Simulation summary

DFT (r2SCAN) predicts that SrMg2Cd4 (I4/mmm) has an interband imaginary permittivity ε″ at 0.5 eV of 38, an interband imaginary permittivity ε″ at 0.75 eV of 52, an interband imaginary permittivity ε″ at 1 eV of 58, an interband imaginary permittivity ε″ at 1.25 eV of 61, an interband imaginary permittivity ε″ at 1.5 eV of 38 and an interband imaginary permittivity ε″ at 2 eV of 24.